{"compound": "AgNCO", "space_group": "Cmcm", "system": "at 6 GPa", "method": "HSE06+D3", "volume [Å³ per atom]": 12.9}
{"compound": "CuYSTe", "space_group": "P2_1/c", "system": "+0.75% shear strain between [010] and [100]", "method": "HSE06", "calculated band gap [eV]": 1.18}